First-principles data

## KGdS2 (R-3m)
PBEsol+U results
highest spin moment of any atom: 6.868 μB

## CsTiTe2 (001) surface (C2/c, monoclinic), 8.8 Å film
LDA results
highest spin moment of any atom: 1.278 μB

## FeSeO4 (Pmn21)
TASK results
remark: not the ground state
highest spin moment of any atom: 3.767 μB

## CrRuFeGe (R3m, rhombohedral), neutral vacant Cr site (VCr), 32-atom cell
PBEsol results
highest spin moment of any atom: 1.759 μB

## Na2CrF4 (010) surface (P21/c, monoclinic), 9.4 Å film
vdW-DF-C09 results
highest spin moment of any atom: 3.678 μB

## Ba5Ta4O15 (P-3m1), Re substituting for Ta (3-fold site), 1 in 4
r2SCAN results
remark: doubtful: differences from other cells or methods may come from unequal k-meshes, smearings or other settings
highest spin moment of any atom: 0.883 μB

## MgCdCoAs2O8 (P1, triclinic)
r2SCAN results
highest spin moment of any atom: 2.691 μB

## LiCrGe2O6 (001) surface (C2/c, monoclinic), 10.2 Å film
HSE12 results
highest spin moment of any atom: 2.549 μB

## Hf2VSe3Te3 (Cm, monoclinic), 2D sheet, 2 layers
HSE06+D3(BJ) results
highest spin moment of any atom: 1.848 μB

## LiTl2FeF6 (Fm-3m, cubic)
r2SCAN+rVV10 results
highest spin moment of any atom: 4.161 μB

## cubic CaSiO3 perovskite (Pm-3m, cubic), Co replacing Ca (CoCa), 12.5% Co
r2SCAN results
remark: doubtful: the cell's symmetry or starting geometry may have kept it from a lower structure
highest spin moment of any atom: 2.741 μB

## PbFe2HfO6 (Amm2)
PBEsol+U results
remark: not the ground state
highest spin moment of any atom: 4.229 μB

## K2NiF4 (001) surface (I4/mmm, tetragonal), 6.5 Å film
PBEsol results
remark: not the ground state
highest spin moment of any atom: 1.645 μB

## Lu2Si2O7 (C2/m, monoclinic), Hf replacing Lu (HfLu), 1 in 6
MS0 results
remark: doubtful: differences from other cells or methods may come from unequal k-meshes, smearings or other settings
highest spin moment of any atom: 0.568 μB

## NiMoF6 (R-3, rhombohedral)
TASK results
highest spin moment of any atom: 1.790 μB

## Ba3NiN2O (P4/mmm, tetragonal), S replacing N (SN), 1 in 8
HSE06 results
remark: doubtful
highest spin moment of any atom: 1.197 μB